{"compound": "ordered ZnSe0.25S0.75", "space_group": "P-43m, cubic", "system": "C_{Zn} defect, ordered alloy", "method": "DD-RSH-CAM", "(2+/+) level relative to the valence band maximum [eV]": 1.39, "(2+/+) level's depth below the conduction band minimum [eV]": 2.31, "(+/-) level relative to the valence band maximum [eV]": 2.26, "(+/-) level's depth below the conduction band minimum [eV]": 1.45, "(-/2-) level relative to the valence band maximum [eV]": 3.07, "(-/2-) level's depth below the conduction band minimum [eV]": 0.64}
{"compound": "diffusion of Zn along the fcc Rh Σ5 (210)[001] symmetric tilt GB", "method": "RPBE", "remark": "the same calculation in r2SCAN missed its lab check", "energy of substitutional Zn relative to the lowest-energy Zn configuration there [eV]": 0.00, "relative stability of the Zn_Rh–V_Rh pair (energy above the most stable Zn state there) [eV]": 0.91, "interstitial or interstitialcy Zn defect energy, with the most stable Zn state there as zero [eV]": 0.55}
{"compound": "amorphous-phase Ga2O3", "system": "Ga atom (neighbours O at 1.83, 1.84 and 1.91 Å; H at 1.58 Å; nearest metal Ga at 3.04 Å; 1.58 Å from the defect) at an O vacancy with one H 3.4 Å away (charge 0; as H on metal; the missing O was bonded to 3 Ga; the metals nearest to the vacant site are Ga at 2.2 Å, Ga at 2.4 Å, Ga at 2.6 Å, Ga at 3.1 Å and Ga at 3.3 Å)", "method": "LAK on r2SCAN geometries", "remark": "not checked against measurements; a learned potential made the glass; the isotropic part lacks core polarization; this form is never the stable one in HSE06", "isotropic hyperfine parameter for ⁶⁹Ga [MHz]": 13.7, "smallest-magnitude ⁶⁹Ga A-tensor principal value [MHz]": 8.3, "intermediate-magnitude principal component of the gallium-69 hyperfine interaction [MHz]": 8.4, "principal ⁶⁹Ga hyperfine coupling constant of largest magnitude [MHz]": 24.5}
{"compound": "α-quartz silicon(IV) oxide", "system": "Bi_{Si} defect, charge state 0, total spin 1/2, approximate point group C1", "method": "DD-PBE0 on HSE06 geometries", "sum of Bi atomic spin populations [electrons]": 0.23, "sum of O atomic spin populations [electrons]": 0.76, "sum of Si atomic spin populations [electrons]": 0.01}
{"compound": "CC(O)O* → CO2* + C* on O-precovered Ru(10-15) (14.8 O/nm²)", "system": "1.35 nm² surface supercell", "method": "r2SCAN+rVV10//rev-vdW-DF2", "remark": "not checked against measurements; the layer rearranges into a higher form than its reference, and a lower one may exist; the surface itself rearranges; the search may have missed a lower arrangement of the layer", "ΔE_rxn (species adsorbed separately) [eV]": -1.62}
{"compound": "elementary step AlH2(CH2CHCH2)* + * → AlH2* + CH2CHCH2* on Al-terminated Ni2Al3(10-11)", "method": "rev-vdW-DF2", "remark": "this method missed its lab check; the barrier may be too low, as DFT didn't follow the whole path", "E_TS − E_IS, with the adsorbed reactant as initial state [eV]": 0.38, "E_TS relative to the gas-phase reactant [eV]": -2.28}
{"compound": "F_i in a-In-Ga-Zn-O (In:Ga:Zn = 1:1:4)", "system": "mean across sites", "method": "HSE06 (relaxed in HSE06)", "remark": "a learned potential made the glass; not checked against measurements; a lower hop is often missed; one hop doesn't show how mobile it is", "lowest barrier to a single site-to-site hop of F, q = -1 [eV]": 0.80}
{"compound": "4H-carborundum", "system": "C_{Si}-Sc_{Si}, 4H polytype, charge 0, spin 1/2, on the hexagonal site of Si and the quasi-cubic site of Si, about Cs symmetry, nucleus: C with 3 C at 1.41 to 1.55 Å, part of the defect, 2.74 Å from the atom with the most spin", "method": "r2SCAN on HSE06 geometries", "remark": "in a test radical the isotropic part was over 25% off the all-electron value", "¹³C Fermi contact term a [MHz]": 6.17, "axial component b of the carbon-13 hyperfine tensor (A∥ = a + 2b) [MHz]": -2.68}
{"compound": "the reactant complex of the gas-phase oxidative addition Mo(CH2CHCHCH2)2 + CH3CH2I → Mo(CH2CHCHCH2)2(C2H5)I", "system": "triplet", "method": "ωB97M-V//ωB97X-D3(BJ)", "remark": "not checked against measurements", "ΔH(298 K) relative to separated reactants [kJ mol⁻¹]": -60.2}
{"compound": "rhombohedral yttrium oxide fluoride", "space_group": "R-3m, rhombohedral", "system": "Cr_{i} defect", "method": "DD-RSH-CAM", "nearest-neighbour Cr–O distance, charge state +5 [Å]": 1.61, "nearest-neighbour Cr–O distance, charge state +4 [Å]": 1.87, "nearest-neighbour Cr–O distance, charge state +3 [Å]": 2.03, "nearest-neighbour Cr–O distance, charge state +2 [Å]": 2.00, "nearest-neighbour Cr–O distance, charge state +1 [Å]": 2.32, "nearest-neighbour Cr–O distance, charge state 0 [Å]": 2.29}
{"compound": "an N vacancy near the interface of Si3N4 on the polar faces of GaN", "system": "5.1 Å into the amorphous Si3N4 from interface 1, the Ga face, (0001), of GaN against Si3N4", "method": "HSE", "remark": "one site in one model; includes a wider rearrangement of the stack; this method missed its lab check", "energy of the +1/0 transition level relative to the valence-band edge of GaN [eV]": 2.46}
{"compound": "Si–N bond-breaking reaction between HF and SiF3-N(SiH3)2 (silicon nitride in the cluster approximation) under aqueous conditions", "system": "1 explicit waters beyond the reactants, c(etchant) = 1 mol/L, associative", "method": "DLPNO-CCSD(T)/CBS//B3LYP-D4 plus ωB97M-V/SMD solvation", "remark": "this method missed its lab check", "ΔG(INT3, adduct) vs. separated reactants at 25 °C [kJ mol⁻¹]": -5.0, "relative Gibbs energy of the post-reaction complex (25 °C, separated reactants as zero) [kJ mol⁻¹]": -27.1}
{"compound": "amorphous indium gallium zinc oxide with an atomic ratio of In:Ga:Zn = 4:1:1", "system": "In atom (bonded to 5 O at 2.06 to 2.20 Å), defect-free, melt-quenched sample 7", "method": "LAK on r2SCAN geometries", "remark": "such values missed their lab check, which had only other elements; a learned potential made the glass", "¹¹⁵In NMR quadrupolar coupling parameter C_Q [MHz]": 356}
{"compound": "columbium carbide (NbC)", "space_group": "Fm-3m, cubic", "system": "N_{i} defect, NH3 and H2 partial pressures of 1 bar each, compound formation neglected", "method": "PBEsol on rescaled r2SCAN geometries", "remark": "not checked against measurements; the defect's cell may have distorted, which slightly raises its energy", "log10 of the equilibrium concentration of dissolved N in atoms per host atom at 100 °C": -57.5, "log10 of the equilibrium concentration of dissolved N in atoms per host atom at 400 °C": -30.7, "log10 of the equilibrium concentration of dissolved N in atoms per host atom at 800 °C": -18.1}
{"compound": "rhombohedral perovskite lanthanum aluminium oxide", "system": "Ca_{La}-H_{i}, ground-state configuration in each charge state", "method": "HSE", "remark": "not checked against measurements", "(+/0) level relative to the valence band maximum [eV]": 0.17}
{"compound": "amorphous SiO2 on amorphous InGaZnO4", "system": "Si atom (bonded to 3 O at 1.58 to 1.69 Å and 1 F at 1.61 Å; bonded to the added F; 0.3 Å into the amorphous SiO2 from the interface) at an O vacancy with added H and F (charge +2; 0.3 Å into the amorphous InGaZnO4 from the interface) in a stack", "method": "HSE", "remark": "one small model of the interface; includes a wider rearrangement of the stack", "IAO-derived net atomic charge q(Si) in the ground state [e]": 1.85}
{"compound": "polar orthorhombic (Pca21) HfO2 with Ti on 12.5% of the cation sites", "system": "(111) film at -2% biaxial strain, one quasi-random Hf28Ti4O64 cell, uniform polarization reversal with oxygen crossing the cation planes, through Pbcm", "method": "GGA-PBEsol", "remark": "not checked against measurements", "polarization reversal barrier [meV per formula unit]": 119.2, "energy of the switched state referenced to the as-built state, dopants staying on the same sites [meV per formula unit]": -3.7, "spontaneous polarization P_s (half the switched charge along c) [μC cm⁻²]": 66.4}
{"compound": "amorphous Ga-Zn oxide (Ga:Zn = 1:5)", "system": "O atom (neighbours Ga at 1.82 Å (which has 4 O), Zn at 1.94 Å (4 O), Zn at 1.96 Å (4 O)), defect-free, quenched sample 7, 1 eV broadening, energy scale calibrated to ZnO's measured peak", "method": "LAK with a full core hole on r2SCAN geometries", "remark": "such values missed their lab check; a learned potential made the glass", "X-ray absorption onset E_onset at the O K edge (0.25 Mb criterion) [eV]": 532.05, "O K-edge XAS centroid (528–548 eV) [eV]": 538.48, "E_peak (O K-edge XAS, peak 1 of 3) [eV]": 534.1, "E_peak (O K-edge XAS, 2nd of 3 peaks) [eV]": 536.6, "energy of the 3rd of 3 peaks in the O K-edge XAS spectrum [eV]": 546.0}
{"compound": "hydroxylated α-Al2O3(0001), with 5.1 terminal OH and 5.1 bridging OH per nm²", "system": "surface Al atom (bonded to 4 O, and to O of the adsorbate; 1.6 Å below the adsorbate-free surface's top heavy atom) beside intact adsorbed acetic acid, coverage 0.73 per nm²", "method": "PBEsol ΔSCF on r2SCAN+rVV10 geometries", "remark": "a bond of the surface opens", "Al 2p3/2 BE shift from the substrate signal [eV]": 0.74}
{"compound": "amorphous indium gallium zinc oxide with an atomic ratio of In:Ga:Zn = 1:4:1", "system": "In atom (bonded to 6 O; 2.26 Å from the defect) at an O vacancy holding one H (charge -1; as H on metal; the missing O was bonded to 1 In, 2 Ga and 1 Zn; nearest metals Ga at 1.7 Å, Zn at 2.1 Å, In at 2.3 Å, Ga at 2.6 Å and Ga at 3.4 Å)", "method": "HSE06 on r2SCAN geometries", "remark": "such values missed their lab check, which had only other elements; a learned potential made the glass; metals trap two of the electrons, and in HSE06 such forms are almost never as stable as charge +1; includes a lasting rearrangement of the glass", "¹¹⁵In NMR quadrupolar coupling parameter C_Q [MHz]": 158}
{"compound": "CH3CH(CH3)NCHCH3(ads) on CoSi2(110) with Co/Si termination", "method": "RPBE//rev-vdW-DF2", "remark": "the same calculation in rev-vdW-DF2 missed its lab check", "adsorption energy E_ads (negative = bound) [eV]": -0.44, "formation energy relative to CH4(g), NH3(g) and H2(g) [eV]": 4.79}
{"compound": "amorphous oxide of Ga and Zn in the atomic ratio 1:2", "system": "Zn atom (neighbours O at 1.89, 1.91 and 1.92 Å; nearest metal Zn at 2.82 Å; 2.14 Å from the defect) at an O vacancy holding one H (charge 0; as H on metal; the missing O was bonded to 1 Ga and 3 Zn; nearest metals Zn at 1.7 Å, Zn at 2.0 Å, Zn at 2.1 Å, Ga at 2.2 Å and Zn at 3.3 Å)", "method": "r²SCAN", "remark": "a learned potential made the glass; this form is never the stable one in HSE06", "s-orbital spin population in the atom's PAW sphere [electrons]": 0.015, "spin-up minus spin-down p occupancy of the atom's PAW sphere [electrons]": 0.027, "local d spin magnetization in the PAW sphere [electrons]": 0.019}
{"compound": "diamond-cubic Ge", "space_group": "Fd-3m", "system": "In on Ge's site next to a vacancy of Ge, at the measured lattice, charge 0, spin 1/2, about C2h symmetry, nucleus: Ge with 4 Ge at 2.44 to 2.45 Å, 4.13 Å from the atom with the most spin, mean of 4 alike", "method": "HSE", "remark": "probably depends on the cell's size; sensitive to the k-mesh; the isotropic part lacks core polarization", "⁷³Ge isotropic HF parameter a [MHz]": -8.73, "anisotropic ⁷³Ge hyperfine coupling constant b (A∥ = a + 2b) [MHz]": -1.08}
{"compound": "amorphous oxide of In and Zn in the atomic ratio 1:3", "system": "O atom (bonded to 1 In and 3 Zn; to 1 In and 2 Zn without the defect; 2.41 Å from the defect) at interstitial H (charge -1; as H on metal; nearest metals Zn at 1.7 Å, In at 1.9 Å, Zn at 2.2 Å, In at 2.5 Å and Zn at 2.9 Å)", "method": "LAK on r2SCAN geometries", "remark": "such values missed their lab check; a learned potential made the glass; usually not the lowest form at this charge", "NQCC C_Q for ¹⁷O [MHz]": 1.81}